Formula & Case & Theory & Remark & Change in ionisation energy from the bare film (from the bulk band edge, mean of both faces) [eV] \\
\hline
a free-standing (111) film of 5 cation layers cut from polar orthorhombic (Pca21) ZrO2 & polar axis c, with 1 × (OH⁻ added on the positive face and H⁺ added on the negative face) per 46 Å² cell & one-shot HSE06 on r2SCAN+rVV10 orbitals and geometries & not checked against measurements; sensitive to the arrangement of H & -0.78 \\